Computed values

r2SCAN run on Ta-Rh compound TaRh₂ in Cmmm, biaxially strained by +1.6% in the (001) plane finished: softest optical mode frequency at q = 0 (negative if unstable) = 84.84 1/cm
r2SCAN run on Zn2Y2Cu2As3P in Cm finished: softest optical mode frequency at q = 0 (negative if unstable) = 67.74 1/cm
r2SCAN run on potassium zinc antimonide K₄ZnSb₂ in R3̄m, biaxially strained by +2% in the (101̄0) plane finished: softest optical mode frequency at q = 0 (negative if unstable) = 27.63 1/cm
PBEsol run on In₃Al₃Sb₂As₄ in P3m1 finished: softest optical mode frequency at q = 0 (negative if unstable) = 28.59 1/cm
r2SCAN run on PbSi₂Ge₃ in Imm2 finished: softest optical mode frequency at q = 0 (negative if unstable) = 52.15 1/cm, average κL at 300 K = 19.77 W/mK, mean phonon thermal conductivity κph at 300 K, excluding phonon-isotope scattering = 21.21 W/mK
PBEsol run on strontium gallium oxide SrGa₄O₇ in C2/c, -0.8% uniaxial deformation along [001] finished: softest optical mode frequency at q = 0 (negative if unstable) = 70.40 1/cm
HSE06 run on Hf-Ag compound Hf₃Ag in P4/mmm finished: softest optical mode frequency at q = 0 (negative if unstable) = 86.07 1/cm
PBEsol run on sulvanite-type Cu₃NbTe₄ finished: softest optical mode frequency at q = 0 (negative if unstable) = 63.48 1/cm, average κL at 300 K = 5.589 W/mK, mean phonon thermal conductivity κph at 300 K, excluding phonon-isotope scattering = 5.706 W/mK